First-principles data

r2SCAN on r2SCAN+rVV10 geometries gives a polar o-phase (Pca21) Hf0.5Zr0.5O2 (001) film with 6 layers of metal ions and vacuum on both sides (polar along c, alternating Hf/Zr cation planes, 26 Å² surface cell with 4 H2O added per face, faces named after the polarization direction as cut) (remark: not checked against measurements; the film left that phase as it relaxed, and what it became depends on the search) a surface excess energy per unit area relative to the parent crystal and gaseous H2O at 0 K, averaged over both sides of -0.971 J/m² and an E − E_ref (ref.: bulk monoclinic P21/c with isolated H2O at 0 K) of -211.8 meV per cation.